Simulation summary

| Crystal | Symmetry | System | Theory | Remark | Result |
|---|---|---|---|---|---|
| clean NiSi(010) (Pnma setting, b the shortest axis) | - | surface Si atom (bonded to 4 Ni and Si, and to Si of the adsorbate; 0.2 Å above the adsorbate-free surface's top heavy atom) beside reacted SiMe3F (split into C3H9Si (on Si) and F (on Si)), adsorbed at an areal density of 0.89/nm² | RPBE ΔSCF on r2SCAN+rVV10 geometries | its lab check passed, but had no case like this; the thin slab distorts; the surface is metastable, as it has a lower form; other products may be lower | core-level Si 2p3/2 binding energy (from the Fermi level, calibrated to one measured line) 99.02 eV; core-level Si 2p3/2 binding-energy shift (relative to the substrate's own line) -0.65 eV |
| RuAl | Pm-3m | free-standing (110) slab, 1.05 nm thick,, 5 atomic layers thick, top surface covered by an ordered oxygen overlayer at 7.9 atoms nm⁻² | RPBE on rescaled r2SCAN geometries | not checked against measurements | adsorption energy per O atom (against ½ O2, negative if bound, without zero-point energy) -2.77 eV |
| baddeleyite-type HfO₂ | - | interstitial tantalum atom, charge 0, spin 1/2, about C1 symmetry, nucleus: Hf with 7 O at 2.03 to 2.26 Å, 5.19 Å from the atom with the most spin | HSE06 | hardly checked against measurements for such a metal; the orbital term is left out, and may be large; the isotropic part lacks core polarization | principal ¹⁷⁷Hf hyperfine value (smallest in size) 10.4 MHz; principal ¹⁷⁷Hf hyperfine value (middle in size) 10.6 MHz; principal ¹⁷⁷Hf hyperfine value (largest in size) 11.9 MHz |
| the gas-phase ion-pair formation e⁻ + Ag(PF3) → Ag⁺ + PF3⁻ + e⁻ | - | - | ωB97M-V//ωB97X-D3(BJ) | not checked against measurements; unsure, as CCSD(T) disagrees | thermochemical threshold energy at 0 K 7.67 eV |
| isolated Al₂O₃(001) slab of 2 cation layers built from the θ phase (C2/m) | - | 11.8 x 2.9 x 5.6 Å reference cell for hkl, uncovered surfaces | r2SCAN+rVV10 | not checked against measurements; the film left that phase as it relaxed, and what it became depends on the search | excess energy per surface area (mean of both faces, relative to the crystal) 1.363 J/m²; energy relative to the bulk α (corundum, R-3c) phase 804.1 meV per cation; magnitude of the difference between its faces' vacuum levels 0.00 eV |
| Ru (hcp) sigma-7 (21-30)[0001] symmetric tilt boundary containing Ta | - | solute concentration at the boundary of 1 atom/0.61 nm² | r2SCAN | only its sign was checked against measurements; the host has moments that may be an artifact | Rice-Wang change in the work of separation per solute atom (negative if embrittling) (solute at its most stable site on either fracture surface) 0.43 eV; change in the work of separation per area (solute at its most stable site on either fracture surface) 0.11 J/m² |
| monolayer NbOCl₂ in the NbOI₂ structure | - | relaxed from a polar initial structure | r2SCAN+rVV10 | - | lattice constant along the metal-oxygen chain axis 3.866 Å; lattice constant along the halogen-bridged axis 6.680 Å; metal dimerization (long minus short metal-metal distance across the halogen bridges) 0.826 Å |
| amorphous SiO₂ surface bearing 4.1 OH groups per nm² | - | reaction O-H* + HfCp(NMe2)3 → O-Hf(C5H5)(NMe2)2* + HNMe2 (HfCp(NMe2)3 = (cyclopentadienyl)tris(dimethylamido)hafnium) at a full inhibitor layer of butyl(dimethylamino)dimethylsilane (bound by SiMe2(nBu)(NMe2) + H* → SiC6H15* + C2H7N; 2.1 per nm²), slab cell with a surface area of 1.45 nm² | ωB97M-V//r2SCAN+rVV10 | not checked against measurements; one patch of a glass that a learned potential made; the separated products may be too high; the slab has a lower form | reaction energy (from the separated reactants to the separated products) -0.93 eV |
| wurtzite AlN with Zn on 4.17% of the cation sites and Ge on 4.17% of the cation sites | - | stress-free, one quasi-random Al44Zn2Ge2N48 cell, single domain | PBEsol | not checked against measurements | piezoelectric constant e33 1.51 C/m²; piezoelectric constant e31 -0.62 C/m²; piezoelectric constant e15 -0.34 C/m²; piezoelectric constant e31,f of a clamped film -1.06 C/m² |
| the reaction CHCC* → CH* + C2* on Al/Rh-terminated RhAl(110) | - | - | r2SCAN+rVV10//rev-vdW-DF2 | the same calculation in rev-vdW-DF2 missed its lab check | activation barrier from the adsorbed reactant 1.37 eV |
| wurtzite GaN | P6₃mc | cobalt atom occupying a gallium lattice site, ground-state configuration in each charge state | DD-r2SCAN | not checked against measurements | relaxation volume (charge +1, Fermi level at the valence band top) 0.0 Å³; relaxation volume (charge +1, Fermi level at the conduction band bottom) 6.0 Å³; slope of the formation energy with tensile biaxial strain in the (001) plane (charge +1, Fermi level at the valence band top) -29 meV/%; slope of the formation energy with tensile strain under uniaxial stress along [100] (charge +1, Fermi level at the valence band top) -10 meV/% |
| Rh | Fm-3m | free-standing 0.67 nm thick (110) film, 5 atomic layers, with 9.8 F atoms/nm² adsorbed in an ordered layer on the top face, 300 K, current along [001] | r2SCAN | not checked against measurements; magnetic here, unlike the bulk, perhaps spuriously; functionals differ widely on its moments | ballistic conductance per width (Fermi level shifted by -0.2 eV) 9.55 G₀/nm; ballistic conductance per width (Fermi level shifted by -0.1 eV) 9.12 G₀/nm; ballistic conductance per width (Fermi level shifted by +0.1 eV) 8.05 G₀/nm; ballistic conductance per width (Fermi level shifted by +0.2 eV) 8.34 G₀/nm |
| LuRh₂ Laves phase | - | r2SCAN-optimized geometry | PBEsol + Boltzmann transport with a constant relaxation time | the same calculation in r2SCAN missed its lab check on Hall coefficients for a constant mean free path | ordinary weak-field Hall coefficient at 295 K (negative if electron-like) 0.827 ×10⁻¹⁰ m³/C |
| TiN | Fm-3m | [100] compression with full transverse and shear relaxation | r2SCAN | past the first instability in r2SCAN | true compressive stress (at 26% compressive strain) 526.9 GPa; true compressive stress (at 28% compressive strain) 561.6 GPa; true compressive stress (at 30% compressive strain) 573.6 GPa |
| zinc-blende SiGe | - | interstitial fluorine atom, an ordered alloy, charge 0, spin 1/2, about Cs symmetry, nucleus: Si with 4 Ge at 2.38 to 2.40 Å, 5.51 Å from the atom with the most spin | HSE06 | this charge is never the stable one; the isotropic part lacks core polarization | isotropic ²⁹Si hyperfine coupling a -34.8 MHz; axial ²⁹Si hyperfine coupling b (A∥ = a + 2b) -2.54 MHz |
| the gas-phase dissociation LaBr3 → LaBr2 + Br | - | - | r2SCAN-D4//ωB97X-D3(BJ) | not checked against measurements | bond dissociation energy at 0 K 4.67 eV |
| otherwise clean Si(001)-(2×1) with one subsurface Sb atom directly below the reaction site | - | reaction H* + H* → H2(g) (recombinative desorption) at the two atoms of one dimer (Si-H and Si-H), lateral cell area of 2.36 nm² | RPBE//r2SCAN+rVV10 | r2SCAN+rVV10 missed its lab check on barriers; a lower path may exist | activation barrier 2.45 eV; reverse barrier (from the adsorbed products) 0.69 eV |
| β-Si3N4(0001) with 6.0 NH2 and 6.0 NH per nm² | - | band of the N-H stretch of NH bonded to Mo and N (mixed with the antisymmetric N-H stretch of hydrogen-bonded NH2 bonded to N; one mode per cell) at the reacting site after the step N-MoF5* + N2H4 → N-MoF4(NHNH2)* + HF (earlier: MoF6 binds at N-H and loses F as HF; one surface proton had also moved), 1.5 nm² cell | PBEsol | such values missed their lab check in r2SCAN+rVV10; the product may have lower forms | harmonic wavenumber 3417 cm-1 |
| reconstructed fluorinated rutile TiO₂(110) surface bearing both bridging and terminal F, with 3.5 HF adsorbed per nm² | - | reaction HF(g) → HF(surface, split or whole), A = 1.15 nm² per surface cell | r2SCAN+rVV10 | not checked against measurements; a rebuilt layer, which a real surface needn't reach; sensitive to the slab's thickness | mean reaction energy (from zero up to this coverage) -0.95 eV; mean reaction energy (from 1.7 per nm² up to this coverage) -0.95 eV |
| otherwise H-saturated Si(001)(2×1) | - | reaction SiH4(g) → SiH3* + H* (dissociative adsorption) at the two atoms of one dimer (bare Si and bare Si), lateral cell area of 2.36 nm² | HSE06-D3(BJ)//r2SCAN+rVV10 with a ωB97M-V cluster correction | r2SCAN+rVV10 missed its lab check on barriers | activation barrier (from the adsorbed state) 0.33 eV; transition-state energy (relative to the separated reactants) -0.03 eV; reverse barrier 2.35 eV; overall barrier (largest rise from any state to a later one) 0.33 eV |
| atomic P on the Al/Co-terminated CoAl(110) surface | - | 1.5 P atoms/nm², most stable site | rev-vdW-DF2 | this method missed its lab check on pure metals | adsorption energy (P taken from gaseous PH3 minus 3/2 H2, negative if exothermic) -1.57 eV |
| Ni₂Si | Pnma | nickel-on-silicon antisite | RPBE + dilute-defect thermodynamics | not checked against measurements | effective (Arrhenius) formation energy at 300 °C (stoichiometric crystal) 0.81 eV; effective (Arrhenius) formation energy at 300 °C (0.2 at.% excess Ni) 0.00 eV; effective (Arrhenius) formation energy at 300 °C (0.2 at.% excess Si) 3.19 eV |
| Mo(C₂H₅)I₃ on the (110) surface of molybdenum | - | - | rev-vdW-DF2 | some starts fell apart, so it may be short-lived | shortest bond from adsorbate Mo to surface Mo 2.58 Å; shortest bond from adsorbate I to surface Mo 2.81 Å; longest Mo-C bond length within the adsorbate 2.55 Å; C-C bond length within the adsorbate 1.52 Å; Mo-H bond length within the adsorbate 2.10 Å; C-H bond length within the adsorbate 1.15 Å |
| LiNbO3-type LiTaO₃ | - | tin atom occupying a tantalum lattice site | DD-RSH-CAM | the carriers may be the host's own; a charge may not be stable; this method missed its lab check | highest stable charge 3 e |